DFT results

[PBEsol on HSE06 geometries] hexagonal La2O3, H–Hf defect pair (H(i)–Hf(La)), charge -1, spin 1/2, about Cs symmetry, nucleus: La with 7 O at 2.32 to 2.79 Å, 3.86 Å from the atom with the most spin, mean of 2 alike (remark: hardly checked against measurements for such a metal; a lower, rearranged state exists; the cell is far too small for this state; the orbital term is left out, and may be large; the isotropic part lacks core polarization): isotropic hyperfine constant a_iso of ¹³⁹La = 21.3 MHz, anisotropic HF constant b of ¹³⁹La (defined by A∥ = a + 2b) = -0.39 MHz